Q: What does dielectric-dependent r²SCAN hybrid on r²SCAN geometries give for the edge-type threading dislocation in hexagonal C1 Si1 (P6₃mc) (4H crystal, dislocation running along [0001], b = 1/3⟨11-20⟩, plane of glide (1-100), energetically preferred core of those found, dipole-array cell with cores separated by 11 Å) (remark: not checked against measurements)?
A: The E/L (core + elastic), average over two unlike cores is 2.722 eV/Å.

Q: What does LAK on r²SCAN geometries give for the edge-type threading dislocation in hexagonal In1 N1 (P6₃mc) (Burgers vector 1/3⟨11-20⟩, line along [0001], glide plane (1-100), core structure: 4 ring, dipole array with cores 20 Å apart) (remark: not checked against measurements; the cell has little or no gap, so it may not be converged)?
A: The E_core + E_el per unit length of dislocation is 1.712 eV/Å.

Task: estimate the dielectric-dependent r²SCAN hybrid on r²SCAN geometries result for the Shockley partial of 30° character in cubic B1 P1 (F-43m) (Burgers vector 1/6⟨112⟩, line along ⟨110⟩, glide plane (111), core structure: shuffle set, without the glide set's core column, dipole array with cores 15 Å apart) (remark: not checked against measurements).
Answer: average line energy of the B- and P-terminated dislocation cores, sum of core, elastic strain and fault terms 1.564 eV/Å

Task: estimate the PBEsol result for the 1/2⟨110⟩ dislocation of 60° character in cubic Cu (Fm-3m) (slip vector 1/2⟨110⟩ on (111), line sense along ⟨110⟩, dipole configuration with 22 Å between the two cores) (remark: not checked against measurements).
Answer: E_core + E_el per unit length of dislocation 0.553 eV/Å, prelogarithmic factor Kb²/4π 0.267 eV/Å and volume change per unit length of dislocation 1.9 Å³/Å

Q: What does LAK on r²SCAN geometries give for the perfect 0° (screw) dislocation in cubic As1 In1 (F-43m) (Burgers vector 1/2⟨110⟩, line along ⟨110⟩, core structure: glide set, reconstructed with a double period, dipole array with cores 21 Å apart) (remark: not checked against measurements)?
A: The E_core + E_el per unit length of dislocation is 0.644 eV/Å.

Q: What does dielectric-dependent r²SCAN hybrid on r²SCAN geometries give for the Frank partial of vacancy type in C (Fd-3m) (Burgers vector 1/3⟨111⟩, line along ⟨110⟩, fault plane (111), core structure: 5/7 ring, with every atom fourfold, dipole array with cores 11 Å apart) (remark: not checked against measurements)?
A: The E_core + E_el + E_SF per unit length of dislocation is 4.007 eV/Å.

Task: estimate the PBEsol result for the prismatic ⟨a⟩ edge dislocation in Zr (P63/mmc) (Burgers vector 1/3⟨11-20⟩, line along [0001], glide plane (1-100), dipole array with cores 25 Å apart) (remark: not checked against measurements).
Answer: E_core + E_el per unit length of dislocation 0.634 eV/Å, prelogarithmic factor Kb²/4π 0.219 eV/Å and volume change per unit length of dislocation 0.8 Å³/Å

Q: What does RPBE on PBEsol geometries give for the basal ⟨a⟩-type edge dislocation in hexagonal Hf (P6₃/mmc) (b = 1/3⟨11-20⟩, ξ ∥ ⟨1-100⟩, gliding on (0001), dipole configuration under periodic boundary conditions, core spacing 27 Å) (remark: not checked against measurements)?
A: The E_core + E_el per unit length of dislocation is 0.890 eV/Å.

Q: What does RPBE on PBEsol geometries give for the 1/2⟨111⟩ dislocation with its line parallel to the Burgers vector in cubic W (Im-3m) (b = 1/2⟨111⟩, ξ ∥ ⟨111⟩, dipole configuration under periodic boundary conditions, core spacing 24 Å) (remark: not checked against measurements)?
A: The E_core + E_el per unit length of dislocation is 1.436 eV/Å.

Task: estimate the r²SCAN result for the 1/2⟨110⟩{001} edge dislocation in cubic Ga1 Sb1 (F-43m) (Burgers vector 1/2⟨110⟩, line along ⟨110⟩, glide plane (001), core structure: 5/7 ring, dipole array with cores 22 Å apart) (remark: not checked against measurements; the cell has little or no gap, so it may not be converged; the crystal between the cell's cores is strongly sheared).
Answer: E/L (core + elastic), Ga/Sb core average 0.834 eV/Å

Q: What does dielectric-dependent r²SCAN hybrid on r²SCAN geometries give for the Frank partial of vacancy type in GaP (F-43m) (Burgers vector 1/3⟨111⟩, line along ⟨110⟩, fault plane (111), core structure: 5/7 ring, with every atom fourfold, dipole array with cores 16 Å apart) (remark: not checked against measurements; the cell has little or no gap, so it may not be converged; an electronic state is unsure)?
A: The average line energy of the Ga- and P-terminated dislocation cores, sum of core, elastic strain and fault terms is 1.288 eV/Å.

Task: estimate the HSE06 on r²SCAN geometries result for the Shockley partial of 30° character in cubic In1 P1 (F-43m) (Burgers vector 1/6⟨112⟩, line along ⟨110⟩, glide plane (111), core structure: glide set, unreconstructed, dipole array with cores 20 Å apart) (remark: not checked against measurements; the cell has little or no gap, so it may not be converged).
Answer: average line energy of the In- and P-terminated dislocation cores, sum of core, elastic strain and fault terms 0.422 eV/Å

Q: What does dielectric-dependent r²SCAN hybrid on r²SCAN geometries give for the Frank partial of vacancy type in ZnTe (F-43m) (Burgers vector 1/3⟨111⟩, line along ⟨110⟩, fault plane (111), lowest core structure found, dipole array with cores 20 Å apart) (remark: not checked against measurements; a split core, whose energy depends on the cell)?
A: The average line energy of the Te- and Zn-terminated dislocation cores, sum of core, elastic strain and fault terms is 0.744 eV/Å.

Task: estimate the HSE06 on r²SCAN geometries result for the Shockley partial of 90° character in cubic S1 Zn1 (F-43m) (Burgers vector 1/6⟨112⟩, line along ⟨110⟩, glide plane (111), core structure: glide set, unreconstructed, dipole array with cores 18 Å apart) (remark: not checked against measurements).
Answer: average line energy of the S- and Zn-terminated dislocation cores, sum of core, elastic strain and fault terms 0.597 eV/Å

Q: What does dielectric-dependent r²SCAN hybrid on r²SCAN geometries give for the perfect 60° dislocation in AlP (F-43m) (Burgers vector 1/2⟨110⟩, line along ⟨110⟩, glide plane (111), core structure: glide set, with a 5/7 ring and a single period, dipole array with cores 19 Å apart) (remark: not checked against measurements)?
A: The E/L (core + elastic), Al/P core average is 1.172 eV/Å.

Task: estimate the HSE06 on r²SCAN geometries result for the Frank partial of vacancy type in GaAs (F-43m) (Burgers vector 1/3⟨111⟩, line along ⟨110⟩, fault plane (111), core structure: 5/7 ring, with every atom fourfold, dipole array with cores 17 Å apart) (remark: not checked against measurements; the cell has little or no gap, so it may not be converged).
Answer: average line energy of the As- and Ga-terminated dislocation cores, sum of core, elastic strain and fault terms 1.112 eV/Å

Q: What does RPBE on PBEsol geometries give for the Lomer edge dislocation in Al (Fm-3m) (Burgers vector 1/2⟨110⟩, line along ⟨110⟩, glide plane (001), core structure: spread on (001), dipole array with cores 42 Å apart) (remark: not checked against measurements)?
A: The E_core + E_el per unit length of dislocation is 0.726 eV/Å.

Q: What does dielectric-dependent r²SCAN hybrid on r²SCAN geometries give for the 30° 1/3⟨1-100⟩ partial dislocation on the basal plane in hexagonal Al1 N1 (P6₃mc) (Burgers vector 1/3⟨1-100⟩, line along ⟨11-20⟩, glide plane (0001), core structure: Al core: glide set, with its core atoms paired along the line; N core: glide set, unreconstructed, dipole array with cores 14 Å apart) (remark: not checked against measurements; the cell has little or no gap, so it may not be converged)?
A: The average line energy of the Al- and N-terminated dislocation cores, sum of core, elastic strain and fault terms is 1.075 eV/Å.

Task: estimate the HSE06 on r²SCAN geometries result for the Frank partial of vacancy type in CdTe (F-43m) (Burgers vector 1/3⟨111⟩, line along ⟨110⟩, fault plane (111), lowest core structure found, dipole array with cores 22 Å apart) (remark: not checked against measurements; a split core, whose energy depends on the cell).
Answer: average line energy of the Cd- and Te-terminated dislocation cores, sum of core, elastic strain and fault terms 0.568 eV/Å

Task: estimate the RPBE on PBEsol geometries result for the 1/2⟨111⟩ dislocation with its line perpendicular to the Burgers vector in cubic Mo (Im-3m) (slip vector 1/2⟨111⟩ on (110), line sense along ⟨112⟩, dipole configuration with 24 Å between the two cores) (remark: not checked against measurements).
Answer: E_core + E_el per unit length of dislocation 1.536 eV/Å

Q: What does dielectric-dependent r²SCAN hybrid on r²SCAN geometries give for the perfect dislocation of 60° character in cubic Ge (Fd-3m) (Burgers vector 1/2⟨110⟩, line along ⟨110⟩, glide plane (111), core structure: glide set, with a 5/7 ring and a single period, dipole array with cores 20 Å apart) (remark: not checked against measurements; the cell has little or no gap, so it may not be converged)?
A: The E_core + E_el per unit length of dislocation is 1.051 eV/Å.

Q: What does dielectric-dependent r²SCAN hybrid on r²SCAN geometries give for the 1/2⟨110⟩{001} edge dislocation in cubic Si (Fd-3m) (Burgers vector 1/2⟨110⟩, line along ⟨110⟩, glide plane (001), core structure: 5/7 ring, dipole array with cores 19 Å apart) (remark: not checked against measurements; the crystal between the cell's cores is strongly sheared)?
A: The E_core + E_el per unit length of dislocation is 1.186 eV/Å.

Q: What does HSE06 on r²SCAN geometries give for the perfect dislocation of 60° character in cubic As1 B1 (F-43m) (Burgers vector 1/2⟨110⟩, line along ⟨110⟩, glide plane (111), core structure: glide set, with a 5/7 ring and a single period, dipole array with cores 17 Å apart) (remark: not checked against measurements; the cell has little or no gap, so it may not be converged)?
A: The E/L (core + elastic), As/B core average is 1.812 eV/Å.

Q: What does dielectric-dependent r²SCAN hybrid on r²SCAN geometries give for the vacancy Frank partial in cubic Al1 As1 (F-43m) (partial with b = 1/3⟨111⟩ bounding a (111) stacking fault, ξ ∥ ⟨110⟩, lowest-energy core of those found, dipole supercell with cores 17 Å apart) (remark: not checked against measurements; a split core, whose energy depends on the cell)?
A: The average line energy of the Al- and As-terminated dislocation cores, sum of core, elastic strain and fault terms is 1.096 eV/Å.

Q: What does PBEsol give for the 1/2⟨110⟩ dislocation of 60° character in cubic Au (Fm-3m) (slip vector 1/2⟨110⟩ on (111), line sense along ⟨110⟩, dipole configuration with 22 Å between the two cores) (remark: not checked against measurements)?
A: The E_core + E_el per unit length of dislocation is 0.326 eV/Å and the volume change per unit length of dislocation is 2.8 Å³/Å.